Computed values

With DD-r²SCAN, we obtain for a substitutional zinc dopant adjacent to a substitutional germanium dopant in Si (total spin moment of 2 μB in the 0 charge state and 1 μB in the -1 charge state) (remark: the spin is unsure) a mass-weighted displacement ΔQ between the charge states (0/-1) of 1.24 amu^½ Å and a largest displacement of an atom between the charge states (0/-1) of 0.08 Å.
Calculations on a hydrogen interstitial adjacent to a magnesium-on-hafnium substitution in m-HfO2 (overall spin moment 1 μB when the defect charge is -2, 0 μB when it is -3, metastable arrangement when it is -2) with DD-r²SCAN (remark: one charge is never the lowest (negative U); the pair isn't bound at some charges) yield a mass-weighted displacement ΔQ between the charge states (-2/-3) of 4.86 amu^½ Å and a largest displacement of an atom between the charge states (-2/-3) of 0.95 Å.
With DFT-HSE06, we obtain for interstitial Si in 3C-SiC (F-43m) (net spin 1 μB at charge +1 and 0 μB at charge 0) (remark: one charge is never the lowest (negative U)) a mass-weighted displacement ΔQ between the charge states (+1/0) of 0.68 amu^½ Å and a largest displacement of an atom between the charge states (+1/0) of 0.05 Å.
With DFT-r2SCAN, we obtain for the nitrogen vacancy adjacent to an arsenic-on-nitrogen substitution in GaN (total spin moment of 1 μB in the +2 charge state and 0 μB in the +1 charge state) (remark: one charge is never the lowest (negative U); one charge would lose its carrier to a band) a mass-weighted displacement ΔQ between the charge states (+2/+1) of 2.89 amu^½ Å and a largest displacement of an atom between the charge states (+2/+1) of 0.19 Å.
With DD-r²SCAN, we obtain for Mg on Si's site next to interstitial H in β-Si3N4 (P63/m) (net spin 1 μB at charge 0 and 0 μB at charge -1, in a metastable form at charge -1) a mass-weighted displacement ΔQ between the charge states (0/-1) of 1.06 amu^½ Å and a largest displacement of an atom between the charge states (0/-1) of 0.10 Å.
With DD-r²SCAN, we obtain for a hydrogen interstitial adjacent to a phosphorus-on-silicon substitution in alpha-quartz SiO2 (overall spin moment 1 μB when the defect charge is +1, 0 μB when it is 0, metastable arrangement when it is +1) (remark: one charge is never the lowest (negative U)) a mass-weighted displacement ΔQ between the charge states (+1/0) of 4.46 amu^½ Å and a largest displacement of an atom between the charge states (+1/0) of 0.77 Å.
With HISS, we obtain for Si on Al's site next to interstitial H in α-Al2O3 (R-3c) (net spin 1 μB at charge +1 and 0 μB at charge 0, in a metastable form at charge +1) (remark: one charge is never the lowest (negative U)) a mass-weighted displacement ΔQ between the charge states (+1/0) of 1.79 amu^½ Å and a largest displacement of an atom between the charge states (+1/0) of 0.46 Å.